DFT results

trigonal titanium ditelluride (0001)/rhombohedral calcium carbonate (0001) interface | r²SCAN+rVV10 (remark: this method failed a lab check: work of separation) | separation work: 0.22 J m-2
nickel disilicide–silicon(111) interface, with interfacial S | r²SCAN with HSE06 band edges (remark: this method failed its lab check) | electron injection barrier: 0.32 eV | hole injection barrier: 0.80 eV
amorphous Sr0.7Ta0.3O1.45/gallium nitride gate stack | dielectric-dependent PBE0 (remark: a learned potential made the glass) | theoretical E_g of the dielectric: 5.495 eV
amorphous zirconia covered by crystalline HfTi, with 7 O/nm² at the interface | r²SCAN with HSE06 band edges (remark: a learned potential made the glass; doubtful) | hole injection barrier: 4.271 eV
hexagonal boron nitride (0001)/rock-salt nickel oxide (100) interface | r²SCAN+rVV10 | separation work: 0.61 J m-2 | smallest cross-interface atomic separation: 2.57 Å | interfacial dipole energy: -0.69 eV
gold(111)/magnesium silicon nitride (100) (β-NaFeO2 type) interface | r²SCAN+rVV10 with HSE06 band edges | electron injection barrier: 3.75 eV
interface of SiGe (Ge content 50%) with SiGe (Ge content 62.5%), (110) orientation, at the in-plane lattice constant of Si0.5Ge0.5 | HSE06+SOC | conduction band lineup (Si0.375Ge0.625 measured from Si0.5Ge0.5): 0.048 eV | valence band lineup (Si0.5Ge0.5 measured from Si0.375Ge0.625): -0.138 eV | theoretical bandgap of Si0.5Ge0.5: 0.991 eV | theoretical bandgap of Si0.375Ge0.625: 0.902 eV
trigonal platinum diselenide (0001)/orthorhombic calcium scandate (001) Schottky contact | r²SCAN+rVV10 with HSE06 band edges (remark: this method failed a lab check: a barrier's change between two metals on one substrate) | electron injection barrier: 3.19 eV | hole injection barrier: 2.01 eV